Relaxed structures from a DFT study of the aqueous cleavage of the Si-Ge bond of Si(SiH3)2(OH)-GeH3 (a cluster model of SiGe) by OH⁻; 3 further explicit waters

They can include metastable forms and fragments. Learned potentials proposed many of the starting structures.

An intermediate (1 Ge, 17 H, 5 O and 3 Si atoms, charge -1, singlet), relaxed in B3LYP-D4 in a continuum of water:
26
pbc="F F F"
O -0.707 -1.059 0.847
Si -0.983 0.48 0.186
Si 0.679 1.417 -1.164
Si -2.177 2.033 1.46
Ge 1.019 1.12 2.219
O -2.155 -0.126 -0.95
O 1.802 -2.124 0.582
O 1.637 -2.248 -2.155
O -1.115 -2.05 -2.709
H -1.302 -1.734 0.481
H 1.979 0.7 -1.072
H 0.905 2.824 -0.726
H 0.336 1.469 -2.621
H -1.456 3.336 1.462
H -2.333 1.592 2.875
H -3.562 2.309 0.96
H 1.515 2.552 2.693
H 0.699 0.502 3.646
H 2.445 0.45 2.003
H -2.598 0.551 -1.482
H 2.4 -1.434 0.912
H 0.901 -1.748 0.739
H 1.948 -3.126 -2.42
H 1.762 -2.218 -1.173
H -1.482 -1.371 -2.101
H -0.157 -2.099 -2.491
